Simulation summary

FeLiF₆ (space group R-3, No. 148)
functional: PET-OMat-S (machine-learned potential)
G_VRH: 3.41 GPa
E_VRH: 8.96 GPa
single-crystal elastic constant C11: 7.57 GPa
single-crystal elastic constant C12: 4.07 GPa
single-crystal elastic constant C13: 2.21 GPa
single-crystal elastic constant C33: 60.57 GPa

guanajuatite (Bi₂Se₃), +0.75% (001) biaxial strain
functional: MACE-MPA-0 (machine-learned potential)
strain energy: 0.459 meV atom⁻¹
half-trace of the in-plane stress tensor (compression negative): 0.322 GPa

C₆H₆N₂O₂S (space group P-1, No. 2)
functional: HSE06+D3(BJ)
calculated Eg^dir: 3.746 eV

In₃CuAs₂Se₂ (space group P-4m2, No. 115)
functional: PBE0
calculated Eg^dir: 1.103 eV

PtTi (space group P213)
functional: PET-OMat-S (machine-learned potential)
bulk modulus: 160 GPa

Fe₁₃Ge₃ (space group Pm-3m, No. 221), -0.75% (001) biaxial strain
functional: PBEsol+DMFT
largest long-lived d-shell local moment in the paramagnetic state: 2.296 μ_B
largest instantaneous d-shell moment m_inst: 2.564 μ_B

C₄F₆ (space group R-3m, No. 166), +2% (0001) biaxial strain
functional: DFT (LDA)
calculated bandgap: 6.1 eV

Ge (space group P4₃2₁2, No. 96), -1.5% (100) biaxial strain
functional: revPBE0
calculated Eg^dir: 1.676 eV
median optical transition energy: 3.640 eV

NiGd₂SrO₅ (space group Immm, No. 71)
functional: PET-OMat-S (machine-learned potential)
bulk modulus: 125 GPa

Fe₃Mn₈Nb (space group P3m1, No. 156)
functional: DFT-PBEsol
remark: doubtful
polycrystalline transverse sound velocity: 3.553 km/s
Debye temperature from elastic wave velocities: 527.3 K

KGaSe2 (space group I-42d)
functional: vdW-DF3-opt1
directionally averaged hole effective mass (harmonic mean): 0.497 mₑ

BeCdHgSe3 (space group P3m1)
functional: hybrid DFT (HSE06)
electron effective mass m*: 0.11 mₑ

ScHOSe (space group P21/m), on the lattice of LuHOSe
functional: DFT (r2SCAN)
electron effective mass m*: 1.25 mₑ

BaSBr (space group Immm)
functional: hybrid DFT (HSE06)
calculated bandgap: 3.4 eV

Mg2Sn2STe3 (space group P4mm)
functional: DFT (r2SCAN)
median optical transition energy: 1.876 eV

Ti₆O (space group P-31m, No. 162), -1.2% (11-20) biaxial strain
functional: DFT (r2SCAN)
strain perpendicular to the (11-20) plane: 1.038 %